Simulation summary

* ScPd5Te (space group P4/mmm): PBEsol+DMFT largest lasting magnetic moment of any d shell in the paramagnetic regime 0.017 μ_B, largest unscreened (instantaneous) d-shell local moment 0.669 μ_B
* Co2Pd3 (space group #166): PBEsol+DMFT largest lasting magnetic moment of any d shell in the paramagnetic regime 1.495 μ_B, largest unscreened (instantaneous) d-shell local moment 1.902 μ_B, ratio of the quasiparticle effective mass to the band mass 3.058
* (11-20)-oriented CoFe2Ni4 surface (space group #160), slab thickness = 3.7 Å: PBEsol+DMFT largest lasting magnetic moment of any d shell in the paramagnetic regime 2.722 μ_B, largest unscreened (instantaneous) d-shell local moment 2.879 μ_B
* ordered Zr0.8Ti0.2N (space group #87): PBEsol+DMFT largest lasting magnetic moment of any d shell in the paramagnetic regime 0.193 μ_B, largest unscreened (instantaneous) d-shell local moment 1.449 μ_B, ratio of the quasiparticle effective mass to the band mass 1.105
* Ag2AlMnS4 (space group #82): PBEsol+DMFT largest lasting magnetic moment of any d shell in the paramagnetic regime 4.252 μ_B, largest unscreened (instantaneous) d-shell local moment 4.338 μ_B
* O6SnV2 (space group #162): PBEsol+DMFT largest lasting magnetic moment of any d shell in the paramagnetic regime 0.729 μ_B, largest unscreened (instantaneous) d-shell local moment 1.560 μ_B
* Cu3Au-type Pd3Sn: PBEsol+DMFT largest lasting magnetic moment of any d shell in the paramagnetic regime 0.000 μ_B, largest unscreened (instantaneous) d-shell local moment 0.673 μ_B
* NiCu (space group Pmma): PBEsol+DMFT largest lasting magnetic moment of any d shell in the paramagnetic regime 0.286 μ_B, largest unscreened (instantaneous) d-shell local moment 0.999 μ_B, ratio of the quasiparticle effective mass to the band mass 2.022
* CoNi6Pt (space group #187), neutral H interstitial (H_i), calculated in a cell of 24 atoms: PBEsol+DMFT largest lasting magnetic moment of any d shell in the paramagnetic regime 1.539 μ_B, largest unscreened (instantaneous) d-shell local moment 1.858 μ_B
* HfZrV2C3N (space group P2/m): PBEsol+DMFT largest lasting magnetic moment of any d shell in the paramagnetic regime 0.177 μ_B, largest unscreened (instantaneous) d-shell local moment 1.764 μ_B, ratio of the quasiparticle effective mass to the band mass 1.221
* D022 vanadium trialuminide, substitutional Co impurity at the Al site (Co_Al) (site 2 of 2), on 1 of 27 sublattice sites: PBEsol+DMFT largest lasting magnetic moment of any d shell in the paramagnetic regime 0.450 μ_B, largest unscreened (instantaneous) d-shell local moment 1.899 μ_B
* TeO2 (space group C2/c), V substituting for Te, 1 in 8: PBEsol+DMFT largest lasting magnetic moment of any d shell in the paramagnetic regime 1.011 μ_B, largest unscreened (instantaneous) d-shell local moment 1.563 μ_B
* Co4PtTi (space group #216), substitutional Ir impurity at the Co site (Ir_Co), on 1 of 16 sublattice sites: PBEsol+DMFT largest lasting magnetic moment of any d shell in the paramagnetic regime 0.778 μ_B, largest unscreened (instantaneous) d-shell local moment 1.605 μ_B
* FNaNiO4S (space group #15), substitutional Li impurity at the Na site (Li_Na), on 1 of 4 sublattice sites: PBEsol+DMFT (remark: not the ground state) largest lasting magnetic moment of any d shell in the paramagnetic regime 1.902 μ_B, largest unscreened (instantaneous) d-shell local moment 1.928 μ_B
* scheelite-type calcium molybdate (space group #88), substitutional Ge impurity at the O site (Ge_O), on 1 of 16 sublattice sites: PBEsol+DMFT largest lasting magnetic moment of any d shell in the paramagnetic regime 0.158 μ_B, largest unscreened (instantaneous) d-shell local moment 1.601 μ_B
* Cl4F2K2Ru (space group #12): PBEsol+DMFT largest lasting magnetic moment of any d shell in the paramagnetic regime 1.784 μ_B, largest unscreened (instantaneous) d-shell local moment 2.117 μ_B